Computed values

tetragonal strontium titanium trioxide, Pt-on-Ti substitution (PtTi), charge -1, spin 1/2, about C1 symmetry, nucleus: Pt with 6 O at 2.00 to 2.17 Å, part of the defect and with the most spin; PBEsol on HSE06 geometries (remark: transition-metal guests' couplings missed their lab check; much of the isotropic part may be the PAW potential's error; some of the distortion may be the host's own; the orbital term is left out, and may be large); isotropic hyperfine interaction a$_{iso}$ with platinum-195 12.8 MHz